Calculated properties

formula & symmetry & theory & remark & ΔH_mix relative to La2Sc2BiSb (I4mm) and La2Zr2BiSb (I4mm) [meV/atom] \\
\hline
La4ZrSc3Bi2Sb2 & C2 & PET-OMat-S (machine-learned potential) & doubtful: the cell and its end members may not have kept one structure & 9.339 \\
La4Zr3ScBi2Sb2 & C2 & HSEsol & doubtful: the cell and its end members may not have kept one structure & 17.49 \\